Computed values

| crystal | case | theory | remark | nuclear quadrupole coupling constant C_Q of ⁶⁷Zn [MHz] | ηQ |
|---|---|---|---|---|---|
| amorphous InGaZnO4 | Zn atom (neighbours O at 1.94, 2.02, 2.08 and 2.24 Å; H at 1.78 Å; nearest metal Zn at 2.93 Å; 1.78 Å from the defect) at interstitial H (charge -1; as H on metal; nearest metals Zn at 1.8 Å, Ga at 1.8 Å, In at 2.1 Å, In at 2.7 Å and Zn at 3.1 Å) | HSE06 on r2SCAN geometries | such values missed their lab check; a learned potential made the glass; usually not the lowest form at this charge; the sign means little, as η is near 1 | 26.9 | 0.94 |